First-principles data

| Formula | Space group | System | Method | Remark | Result |
|---|---|---|---|---|---|
| HZO | Pc | Ti–H defect pair (Ti_Hf–Hᵢ), polar orthorhombic phase, Hf and Zr in alternate (001) planes, charge 0, spin 1/2, about C1 symmetry, nucleus: Ti with 7 O at 2.08 to 2.36 Å and 1 H at 2.30 Å, part of the defect and with the most spin | PBEsol on HSE06 geometries | transition-metal guests' couplings missed their lab check; much of the isotropic part may be the PAW potential's error; the orbital term is left out, and may be large | ⁴⁷Ti isotropic hyperfine coupling constant 34.1 MHz |
| anatase (titania) | - | N–N defect pair (NO–NO), charge +1, spin 1/2, about Cs symmetry, nucleus: Ti with 4 O at 1.84 to 1.93 Å and 2 N at 1.90 to 2.23 Å, 2.23 Å from the atom with the most spin | r²SCAN on HSE06 geometries | hardly checked against measurements for such a metal; this charge is never the stable one; much of the isotropic part may be the PAW potential's error; the orbital term is left out, and may be large; in a test radical the isotropic part was over 25% off the all-electron value | ⁴⁷Ti isotropic hyperfine coupling constant 2.86 MHz |
| HfO2 | Pca21 | Ti on Hf's site, charge -2, spin 1, about C1 symmetry, nucleus: Ti with 7 O at 2.15 to 2.40 Å, part of the defect and with the most spin | PBEsol on HSE06 geometries | transition-metal guests' couplings missed their lab check; much of the isotropic part may be the PAW potential's error; the electron may be partly the host's own; the orbital term is left out, and may be large | ⁴⁷Ti isotropic hyperfine coupling constant 29.7 MHz |
| antiferrodistortive strontium titanium oxide | - | Au replacing Ti (AuTi), charge -2, spin 1/2, about C1 symmetry, nucleus: Ti with 6 O at 1.84 to 2.09 Å, 3.92 Å from the atom with the most spin | DD-PBE0 on HSE06 geometries | hardly checked against measurements for such a metal; this charge is never the stable one; some of the distortion may be the host's own | ⁴⁷Ti isotropic hyperfine coupling constant -6.84 MHz; dipolar hyperfine constant T for ⁴⁷Ti (A∥ = a_iso + 2T) -1.47 MHz |